Computed values

When substitutional Sn on the As site (Sn_As) in AsPt5Zr (P4/mmm, No. 123) (substitution level 1/4) is calculated with DFT-HSE06, the density of states within about 0.4 eV of the Fermi level is 0.294 states/eV per atom.
When CoV (Pm-3m, No. 221) is calculated with DFT-PBEsol, the volume is 11.7 Å³ per atom.
When the IrRu2Si3 (110) surface (P4/mmm, No. 123) (slab thickness = 10.4 Å) is calculated with DFT-r2SCAN, the work function is 4.88 eV.
We ran DFT-HSE06 on the (100) surface of InSn3 (I4/mmm) (9.3 Å film) and found that its work function is 3.99 eV.
We ran DFT-HSE06 on Cu5Ni3 (Cmmm, No. 65) and found that its density of states within about 0.4 eV of the Fermi level is 0.422 states/eV per atom, its shear modulus (Hill average) is 42.25 GPa, its Young's modulus (Hill average) is 116.1 GPa, its Poisson's ratio (Hill average) is 0.374, its longitudinal speed of sound in a polycrystal is 4.815 km/s and its transverse speed of sound in a polycrystal is 2.160 km/s.
When As3GaIn3N (Cm, No. 8) is calculated with DFT-r2SCAN, the formation energy is -0.21 eV per atom.
We ran PET-OMAD-S (machine-learned potential) on AlInPSb (P3m1, No. 156) and found that its lowest optical phonon at the zone centre (negative if imaginary) is 32.07 cm⁻¹.
We ran DFT-r2SCAN on Co2P (Cm, No. 8) and found that its lattice constant a is 8.852 Å, its lattice constant b is 9.832 Å and its lattice constant c is 6.640 Å.